Calculated properties

compound  functional  interfacial work of separation [J m⁻²]  smallest cross-interface atomic separation [Å]  Φ(ScPt₃) − Φ(Nb₅Se₄) [eV]
ScPt₃(110) [Pm-3m]/Nb₅Se₄(100) [I4/m] interface  r2SCAN+rVV10  1.69  2.41  0.74